Calculated properties

According to RPBE//r2SCAN+rVV10, the ligand transfer F* + TiCl4 → Cl* + TiFCl3, which hands Cl to a top Ca atom (originally bonded to 7 F) on CaF₂ surface with (111) orientation (cell area 1.52 nm²) (remark: not checked against measurements) has a reactant adsorption energy before reaction (negative means binding) of 0.15 eV, a reaction energy ΔE = E(separated products) − E(separated reactants) of -0.24 eV, a final-state energy before desorption, relative to the separated reactants of -0.06 eV and a desorption energy (E_des) of the gas-phase product of -0.18 eV. According to PBEsol on HSE06 geometries, an O vacancy with added 2 H (charge +4; 0.5 Å into the amorphous InGaZn4O7 from the interface; nearest its centre are H at 0.6 Å, O at 1.0 Å and H at 1.5 Å) in a stack of amorphous HfO2 on amorphous InGaZn4O7 (remark: atoms' shifts narrowly missed their lab check; one small model of the interface; includes a wider rearrangement of the stack; an unsure alignment; atoms move off their sites; the passivant doesn't stay bonded at the defect; the defect has rebonded away from its first site) has a change in initial-state O 1s binding energy caused by the defect at one atom 4.1 Å from its centre of 0.26 eV. At the r2SCAN+rVV10 level, InCp adsorbed on bare wurtzite ZnO(10-10) (molecular adsorption, coverage 0.75 nm⁻²) (remark: partly dissociated, with a bond stretched by over 18%) shows an adsorbate distortion energy of 1.39 eV. At the r2SCAN level, Te substituting for As neighboring a Ga-site vacancy in zinc-blende GaAs (total magnetic moment 2 μB for q = 0 and 1 μB for q = -1) (remark: the carrier changes its orbital on the way; depends on the cell's size; from an extrapolated curve; such barriers missed their lab check, and real ones can be far lower) shows a hole capture barrier Eb (classical, CCD, initial charge state q = -1) of 0.07 eV. According to rev-vdW-DF2, the band of the bend of OH bonded to three La (mixed with the bend of OH bonded to two La; the 2nd highest in wavenumber of 4 such; one mode per cell) at the reacting site before the step O-H* + HfCl4 → O-HfCl3* + HCl on hydroxylated hexagonal La2O3(0001), with 10.0 OH per nm² (1.2 nm² cell) (remark: not checked against measurements; one of several forms of this termination) has an infrared intensity per cell for polarization perpendicular to the surface of 16 km/mol. At the rev-vdW-DF2 level, the reaction SiH₂I₂* → SiHI₂* + H* on Ru/Si-terminated CsCl-type RuSi(110) with 6.2 CO per nm² preadsorbed (A = 0.97 nm²) (remark: not checked against measurements; it may split as it lands) shows an energy of reaction with all species adsorbed separately of -0.48 eV. According to RPBE//rev-vdW-DF2, the reaction (CH₃)₂NNH₂* → CH₃N(CH₂)NH₂* + H* on Rh(111) precovered with 1.3 hfac per nm² (1.57 nm² cell, hfac: hexafluoroacetylacetonate) (remark: any barrier to entering the layer is left out) has an Ea,app (from the gas-phase reactant) of 0.16 eV. According to HSE06, oxygen vacancy near the a-HfO₂/a-InGaZnO₄ interface (1.1 Å from interface 1 on the amorphous HfO₂ side) (remark: one site in one model; one charge is only metastable; the defect moves or rebonds away from this site; a lower state of another sort isn't counted; a lower structure may be missing; this method missed its lab check) has a +2/+1 trap level above the valence band edge of amorphous InGaZnO₄ of 6.13 eV and a +2/0 trap level above the valence band edge of amorphous InGaZnO₄ of 5.08 eV. At the rev-vdW-DF2//r2SCAN+rVV10 level, HF-loaded (6.0 per nm²) AlN(0001) with 75 % F coverage relative to top-layer Al (cell area 1.00 nm²) (remark: a rebuilt layer, which a real surface needn't reach; the polar slab has an unscreened field) shows a ΔE_vac vs. the unmodified surface (referenced to the potential deep in the slab) of -0.29 eV. According to vdW-DF2, θ-TaN(0001) with a full layer of NH in the next N sites and adsorbed ClF₃ (coverage 1.12 per nm², reacted: split into F2Cl (unbound) and HF (with H from the surface, unbound), 1 Cl-F bond opened) (remark: an idealized termination) has a shortest F(adsorbate)-H(surface) bond length of 0.99 angstrom. According to r2SCAN, an O atom (bonded to 2 Ga and 1 Zn; 3.78 Å from the defect) at interstitial H (charge -1; as H on metal; nearest metals Ga at 1.5 Å, Ga at 3.3 Å, Zn at 3.3 Å, Ga at 3.3 Å and Ga at 3.4 Å) in a-GaZnO (Ga:Zn = 2:1) (remark: not checked against measurements; a learned potential made the glass; usually not the lowest form at this charge; includes a lasting rearrangement of the glass; without the cell's charged background, about 0.2 eV higher per unit of positive charge; with the core hole its sign may differ) has an initial-state contribution to the O 1s binding energy shift from the average over O atoms in the defect-free film of -0.20 eV and an O 1s binding energy shift without final-state effects, relative to the same atom in the absence of the defect of -0.21 eV. According to r2SCAN ΔSCF on HSE06 geometries, an O atom (bonded to 3 Al at 1.83 to 1.86 Å; 2.4 Å from the defect's centre; 4.7 Å into the amorphous Al2O3 from the interface) at an O vacancy (charge 0; 3.7 Å into the amorphous Al2O3 from the interface) in a stack of a-Al₂O₃-coated a-SiO₂ (remark: atoms' shifts narrowly missed their lab check; one small model of the interface) has an O 1s chemical shift relative to the same atom in the absence of the defect of 0.13 eV. According to PBEsol ΔSCF on HSE06 geometries, an As atom (bonded to 2 Ga at 2.52 to 2.56 Å, 1 As at 2.57 Å and 1 In at 2.78 Å; 1.8 Å from the defect's centre; 1.4 Å into the In0.5Ga0.5As from the interface) at an As dangling bond (backed by two Ga and one In) with added F (charge 0; 0.3 Å into the amorphous Al2O3 from the interface) in a stack of Al₂O₃ on (110) In₀.₅Ga₀.₅As (remark: atoms' shifts narrowly missed their lab check; one small model of the interface; the alloy is an ordered stand-in; the passivant doesn't stay bonded at the defect; the defect has rebonded away from its first site) has an As 3d core-level shift relative to the mean binding energy inside defect-free In₀.₅Ga₀.₅As of 0.25 eV, an As 3d core-level shift in the initial-state approximation, relative to the average for atoms inside the In₀.₅Ga₀.₅As in the absence of the defect of 0.45 eV and an As 3d final-state shift vs. the average peak position in the interior of the pristine In₀.₅Ga₀.₅As of -0.20 eV. At the HISS level, Pb substituting for Zr in baddeleyite (ZrO₂) (total magnetic moment 0 μB for q = 0 and 1 μB for q = -1) (remark: one charge is never the lowest (negative U); this method missed its lab check) shows an acceptor level (0/-) above Ev of 3.89 eV and an acceptor level (0/-) below Ec of 2.24 eV. According to r2SCAN, La diffusion by exchange with a vacancy in RhAl [No. 221] (substitutional on the Al site, paired with V_Al) has a net Bader charge of the La atom in the transition state of 1.17 e, a La magnetic moment at the saddle point of 0 μ_B, a transition-state relaxation volume of 19.6 Å^3, a d_min(La-Rh) at the TS of 2.67 angstrom and a d_min(La-Al) at the TS of 3.06 angstrom. At the r2SCAN level, an unsupported Ø 1.21 nm nanowire with [110] axial orientation, made of Ru₂Al₃ [No. 139] (37 atoms per unit cell, composition Al₂₂Ru₁₅) (remark: this method missed its lab check on elements' work functions; magnetic here, unlike the bulk, perhaps spuriously) shows an electron work function of 4.24 eV. According to r2SCAN+rVV10, the reaction N-H* + N-Zr(NMe2)3* → (N)2Zr(NMe2)2* + HNMe2 (later ligand exchange; following N-H* + Zr(NMe2)4 → N-Zr(NMe2)3* + HNMe2; the grafted Zr is bonded to one NH and one NH2 of the surface) on β-Si3N4(0001) with 6.0 NH2 and 6.0 NH per nm² (1.50 nm² cell) (remark: this method missed its lab check on barriers; may be largely strain) has an Ea of 0.65 eV, a transition-state energy relative to the adsorbed products of 0.66 eV and an overall ΔE‡ including the desorption step (greatest rise from any state to any that follows it) of 0.74 eV. According to binary-encounter-Bethe (BEB) theory on G0W0 levels//ωB97X-D3(BJ), gaseous ZnMe(iBu) (name: isobutyl(methyl)zinc) (remark: not checked against measurements) has a total electron-impact ionization cross section at 10 eV of 0.160 Å², a total electron-impact ionization cross section at 12 eV of 0.650 Å², a total electron-impact ionization cross section at 15 eV of 2.55 Å², a total electron-impact ionization cross section at 20 eV of 6.54 Å², a total electron-impact ionization cross section at 30 eV of 12.3 Å² and a total electron-impact ionization cross section at 50 eV of 17.0 Å². At the HISS level, C substituting for Si neighboring an O-site vacancy in quartz (SiO₂) [No. 154] (M_tot = 1 μ_B at q = +1, M_tot = 0 μ_B at q = 0, metastable state at q = 0) (remark: one charge is never the lowest (negative U); other motions may carry the capture; one vibration describes it poorly; such barriers missed their lab check, and real ones can be far lower) shows an electron capture barrier from Marcus theory (initial charge state +1) of 0.16 eV. At the ωB97M-V/SMD//B3LYP-D4 level, the aqueous oxidation of the Ge-Si bond of GeH(OH)2-SiH3 (a cluster model of SiGe) by ClO⁻ (3 further explicit waters, etchant at 1 mol/L, multistep oxidation) (remark: this method missed its lab check) shows a G_rel of the reactant complex (RC) at 25 °C, with the infinitely separated reactants set to zero of 21.5 kJ/mol, an activation free energy from the separated reactants to the first transition state (Si–O bond formation) at 25 °C of 36.1 kJ/mol, a G_rel (intermediate, scissile bond intact, 25 °C, zero at separated reactants) of 19.0 kJ/mol, a Gibbs energy of the second transition state relative to the separated reactants (Ge-O forms, Ge-Si breaks and O-Cl breaks, 25 °C) of 50.5 kJ/mol and a Gibbs free energy of the product complex relative to the separated reactants at 25 °C of -421.5 kJ/mol. At the ωB97M-V/SMD//B3LYP-D4 with no outer waters level, the aqueous conversion of [Cu(CN)2(H2O)]⁻ (T-shaped, singlet, ligand bound by 2 C) to [Cu(CN)2(H2O)2]⁻ (seesaw, singlet, ligand bound by 2 C) (balanced by liquid water; ligand, in any protonation state: cyanide) (remark: not checked against measurements) shows a ΔG° at 25 °C of 12.3 kJ/mol. At the optB86b-vdW on r2SCAN geometries level, Y impurity in MoN [No. 62] (element-rich limits at μi = μi(pure element) or where a vacancy formation energy reaches zero, other compounds neglected) (remark: the same calculation in r2SCAN missed its lab check; the perfect host can distort, which makes this less sure; this route is in doubt) shows an equilibrium activation energy Q for diffusion via Mo vacancies in the Mo-rich limit, measured from its lowest-energy site of 3.72 eV and an equilibrium activation energy Q for diffusion via Mo vacancies in the N-rich limit, measured from its lowest-energy site of 2.65 eV. At the transition-state theory on RPBE//r2SCAN+rVV10 level, the reaction PH2C(CH3)3(g) → PHC(CH3)3* + H* (dissociative adsorption; PHC(CH3)3 goes to the In atom and H to the P atom) at two top atoms that face each other across a trough (bare In and bare P) on InP(110) (clean surface) (simulation cell of area 1.47 nm²) (remark: r2SCAN+rVV10 missed its lab check on barriers) shows a decadic logarithm of the unimolecular rate constant (s⁻¹) for reaction of the adsorbed complex at 400 °C of 8.5, a decadic logarithm of the unimolecular rate constant (s⁻¹) for reaction of the adsorbed complex at 550 °C of 9.3 and a decadic logarithm of the unimolecular rate constant (s⁻¹) for reaction of the adsorbed complex at 700 °C of 9.8. At the transition-state theory with Eckart tunneling on CCSD(T)//ωB97X-D3(BJ) level, the gas-phase reaction WCl₆ + HBr → WBrCl₅ + HCl (remark: the same calculation in ωB97M-V missed its lab check on rates; its basis overbinds saddles with such heavy atoms, so the barrier is probably too low) shows a log₁₀ of the rate coefficient in cm³ molecule⁻¹ s⁻¹ at 100 °C in the high-pressure limit of -28.3, a log₁₀ of the rate coefficient in cm³ molecule⁻¹ s⁻¹ at 200 °C in the high-pressure limit of -24.9, a log₁₀ of the rate coefficient in cm³ molecule⁻¹ s⁻¹ at 300 °C in the high-pressure limit of -22.6 and a log₁₀ of the rate coefficient in cm³ molecule⁻¹ s⁻¹ at 400 °C in the high-pressure limit of -21.0. At the r2SCAN+rVV10//rev-vdW-DF2 level, the Al(CH₃) adlayer on the Al-terminated NiAl(100) surface (A = 1.0 nm²) (remark: not checked against measurements) shows a mean formation energy per adsorbate at 9.0 per nm², against Al(s), CH₄(g) and H₂(g) of -0.07 eV and a mean formation energy per adsorbate at 10.0 per nm², against Al(s), CH₄(g) and H₂(g) of 0.14 eV. According to r2SCAN with semicore states, an O atom (bonded to 2 In and 1 Ga at 1.82 to 2.30 Å) in a-InGaO (In:Ga = 3:1) (no defects, quench #8) (remark: such values missed their lab check; a learned potential made the glass) has a C_Q(¹⁷O) of 4.73 MHz. At the optB88-vdW//rev-vdW-DF2 level, the surface reaction Ru(dmbd)(CO)₃* -> Ru(CO)₃* + dmbd* over the (101̄5) facet of Ru precovered with 5.9 NH per nm² (1.69 nm² cell, dmbd: 2,3-dimethylbutadiene) (remark: the same calculation in rev-vdW-DF2 missed its lab check on clean surfaces' barriers; the layer rearranges into a higher form than its reference, and a lower one may exist; the search may have missed a lower arrangement of the layer) shows an Ea,app (from the gas-phase reactant) of -2.31 eV. According to r2SCAN molecular dynamics, the recoil ejection of S from the surface of clean Mo(100) surface after addition of 5.1 S/nm² (S recoil perpendicular to and away from the surface, outermost site, 5 S–Mo surface bonds, cell area 0.79 nm², 0 K) (remark: this method missed its lab check on differences between elements' cohesive energies) has a threshold recoil energy of 7.23 eV and a threshold recoil energy / frozen-atom removal energy of 1.05. At the PBEsol level, the band of the Si-O stretch of OH bonded to Si (3 modes per cell) at the reacting site before the step O-H* + HfCl4 → O-HfCl3* + HCl on Si(100)-(2×1), with one OH and one H on each dimer, and every OH on the same side of the row (1.2 nm² cell) (remark: not checked against measurements) shows an infrared intensity per cell for polarization perpendicular to the surface of 190 km/mol. At the HSE06 at r2SCAN's lattice level, N substituting for O neighboring Si substituting for Y in C-type Y₂O₃ (charge +2, C1 symmetry, local vibrational mode: the 2nd highest of 5) (remark: its lab check passed, but had no case like this) shows a harmonic vibrational wavenumber of 820 cm^-1. According to LAK on r2SCAN geometries, an O atom (bonded to 2 In and 1 Ga at 1.88 to 2.16 Å) in a-In–Ga–Zn–O with cation ratio In:Ga:Zn = 2:3:1 (no defects, quench #4) (remark: such values missed their lab check; a learned potential made the glass) has a C_Q(¹⁷O) of 4.98 MHz. At the r2SCAN level, a hydroxyl's H at an O vacancy holding two H (charge +2) in In₂O₃ in the amorphous phase (remark: such values missed their lab check, which had only other elements; a learned potential made the glass) shows a mean abs(C_Q) for ²H over 7 sites of 0.259 MHz, a smallest absolute ²H quadrupole coupling constant C_Q among 7 sites of 0.221 MHz, a largest ²H NMR quadrupolar coupling magnitude C_Q in a set of 7 sites of 0.288 MHz and a ²H NQCC (C_Q) magnitude scatter (1σ, N = 7 sites) of 0.025 MHz.